Computed values

r²SCAN+rVV10 gives tricarbonyl(2,3-dimethylbutadiene)ruthenium adsorbed on a full inhibitor layer of butylphosphonic acid (bound by BuPO3H2 + OH* → PC4H10O3* + H2O; 3.4 per nm²) on amorphous SiO2 with 4.1 OH per nm² (1.45 nm² cell) (remark: one patch of a glass that a learned potential made; the slab has a lower form) a shortest H–O distance between the molecule and an inhibitor (H in the molecule, O in the inhibitor) of 2.50 Å, an elevation of the precursor's Ru above the highest non-hydrogen atom of the undisturbed layer of 0.5 Å and a Q_Bader(adsorbate) of 0.00 e.
r²SCAN+rVV10 gives (cyclopentadienyl)tris(dimethylamido)hafnium adsorbed on a full inhibitor layer of acetic acid (bound by AcOH + NH2* → C2H3O2* + NH3; 4.3 per nm²), less one molecule per cell, on a-Si₃N₄ with 4.3 NH₂/nm² and 4.3 NH/nm² (1.16 nm² cell) (remark: one patch of a glass that a learned potential made; the slab has a lower form) a shortest H–O distance between the molecule and an inhibitor (H in the molecule, O in the inhibitor) of 2.25 Å, an elevation of the precursor's Hf above the highest non-hydrogen atom of the undisturbed layer of 1.2 Å and a Q_Bader(adsorbate) of 0.03 e.